First-principles data

Crystal & Case & Functional & Shortest bond from adsorbate Si to surface Ru [Å] \\
\hline
SiF2 adsorbed on bare Ru(0001) & coverage 0.99 per nm², intact & rev-vdW-DF2 & 2.39 \\